Simulation summary

1. MoNbHf4C4N2 [C2]: DFT-r2SCAN average distance d_avg from N to the 6 nearest atoms 2.267 angstrom, average distance d_avg from C to the 6 nearest atoms 2.266 angstrom
2. In6Ti6PN2 [C2/m]: DFT-r2SCAN average distance d_avg from N to the 6 nearest atoms 2.122 angstrom, average distance d_avg from P to the 6 nearest atoms 2.345 angstrom
3. Ti8Si2CN3 [Cm]: DFT-r2SCAN average distance d_avg from N to the 6 nearest atoms 2.117 angstrom, average distance d_avg from C to the 6 nearest atoms 2.134 angstrom
4. Zr4CN2O [Cmmm]: DFT-r2SCAN average distance d_avg from N to the 6 nearest atoms 2.314 angstrom